Simulation summary

r2SCAN run on Re in P6₃/mmc, #194 finished: bulk modulus = 387 GPa; vs expt.: Re (hcp, P63/mmc): bulk modulus = 372 GPa
r2SCAN run on Al3Sc in Pm-3m finished: bulk modulus = 94 GPa; vs expt.: bulk modulus = 99 GPa (L1_2, 298 K)